Within r²SCAN+rVV10, (0001)-oriented wurtzite Al0.67Sc0.33N between shorted (110)-oriented molybdenum electrodes (8 cation planes thick, ordered alloy with zigzag chains of the rarer cation, bcc Mo strained to fit the film, abrupt single-domain model, polarized from bottom to top, with one N vacancy in the layer of cation plane 3 from the bottom, one per 83 Å², neutral cell) (remark: not checked against measurements) is found to have a d(vacancy–nearest Sc) after relaxation of 2.09 Å and a d(vacancy–nearest Al) after relaxation of 1.92 Å. Within r²SCAN+rVV10, (0001)-oriented wurtzite Al0.67Sc0.33N between shorted (111)-oriented iridium electrodes (8 cation planes thick, ordered alloy with zigzag chains of the rarer cation, fcc Ir strained to fit the film, abrupt single-domain model, polarized from bottom to top, with one N moved from the film's outermost layer into the electrode at the bottom interface, one per 55 Å², neutral cell) (remark: not checked against measurements) is found to have a d(vacancy–nearest Sc) after relaxation of 2.28 Å, a d(vacancy–nearest N) after relaxation of 2.88 Å, a d(vacancy–nearest Ir) after relaxation of 1.45 Å, a d(vacancy–nearest Al) after relaxation of 1.77 Å and a relaxed nearest-neighbour distance from the displaced N to Ir of 1.95 Å.